- CuGa₅O₈ [F4̄3m, No. 216], neutral H in an interstitial position (Hᵢ), 28-atom supercell: WC DOS within ~0.4 eV of E_F 0.055 states/eV per atom, total magnetization of the cell 0.000 μB, max. atomic spin moment m_s 0.000 μB
- Co₄CuAl₅ [P4/mmm, No. 123]: DFT-PBEsol DOS within ~0.4 eV of E_F 0.432 states/eV per atom
- Zr₄NbCN₄ [R3̄m, No. 166], neutral antisite Nb on the Zr sublattice (NbZr) (next to 6 N), 30-atom supercell: TM DOS within ~0.4 eV of E_F 0.289 states/eV per atom
- Ni₅Cu₃In₄ [P3m1, No. 156], Pb dopant on an In site (PbIn) (next to 3 Cu, 3 In and 8 Ni), 1 out of 12: BEEF-vdW DOS within ~0.4 eV of E_F 0.552 states/eV per atom
- TiV3C2Ge2 [P3m1], neutral V vacancy (site 3 of 3), 32-atom cell: vdW-DF3-opt1 DOS within ~0.4 eV of E_F 0.559 states/eV per atom
- YPt₆B₂ [P3̄1m, No. 162], Ga dopant on a B site (GaB), 1 out of 6: mBEEF DOS within ~0.4 eV of E_F 0.307 states/eV per atom
- Ag₂TcBr₆, Mg dopant on an Ag site (MgAg) in a sheet, 1 out of 8: DFT-PBEsol DOS within ~0.4 eV of E_F 0.796 states/eV per atom
- TaMoS3Te [Imm2], neutral Mo-on-Te antisite, 24-atom cell: r²SCAN+rVV10 (remark: doubtful: the cell, or its vacuum, may be too small for this result) DOS within ~0.4 eV of E_F 0.269 states/eV per atom